Computed values

formula  symmetry  case  functional  remark  result
BaSrSe2O6  R-3  +1.5% uniaxial deformation along [1-100], cell otherwise fixed  DFT (r2SCAN)  -  calculated band gap E_g 4.7 eV
CeIrCoO6  P312  -  DFT-PBEsol  -  density 7.676 g/cm3; avg. NN distance r_NN 1.929 Å; a-axis lattice constant 5.019 Å; unit-cell edge length c 4.832 Å; Ce-site bond length averaged over the 6 nearest neighbours 2.278 Å
Cs2MnCl4Br2  I4/mmm  -  PET-OMat-S (machine-learned potential)  -  lowest optical phonon frequency at Γ (imaginary shown as negative) 34.48 cm⁻¹
Na2Mg2AsSb  P4mm  -  WC  -  calculated E_g (direct) 0.739 eV
CoNi2Ga  P4/mmm  -2% uniaxial strain along [001]  hybrid DFT (HSE06)  doubtful; without LO-TO splitting  ω_max(Γ) 291 cm⁻¹
Cu2ZnSnS3Se  P1  +1% uniaxial strain along [010]  DFT (r2SCAN)  -  ΔE vs. the undeformed cell 0.337 meV per atom; uniaxial stress σ (positive in tension) 0.525 GPa
Na2ClBr  R-3m  -  HSE06+BSE  -  E_b (lowest direct exciton) 0.710 eV; E_opt (first bright exciton) 4.759 eV; refractive index at λ = 589 nm from the Bethe–Salpeter equation 1.840
Mg2YNbO6  R3  -  DFT (r2SCAN)  without LO-TO splitting  ω_max(Γ) 740 cm⁻¹